Simulation summary

Compound; Symmetry; Case; Functional; Calculated widest band gap in the vicinity of the Fermi level [eV]; Calculated E_LUMO − E_HOMO [eV]
triclinic LiPVO4F; P-1; substitutional Ge impurity at the P site, 1 in 4; r2SCAN; 1.631; 0.000
ordered Sb2Se0.5Te2.5; -; freestanding sheet; HSE06@PBE; 0.928; 0.928